{"formula": "TiC/HfO2/SiO2 (t_HfO2 = 1.9 nm, t_SiO2 = 0.7 nm, O plane with 3 N, contact plane with 4 Ga)", "xc": "LDA", "transistor threshold voltage VTH [V]": 0.814, "log10(JG) [A/cm²]": -8.70, "WF_eff [eV]": 5.02, "work of separation (WoS) [J m-2]": 5.17}
{"formula": "TiN-gated stack of 2.1-nm-thick HfO2 on 0.5-nm-thick SiO2 containing 1 oxygen-plane N, 4 contact-plane Hf and 2 second-plane vacancies", "xc": "drift-diffusion with the PBEsol/HSE06 barrier", "transistor threshold voltage VTH [V]": -0.203, "Qch/q [10¹²/cm²]": 16.6}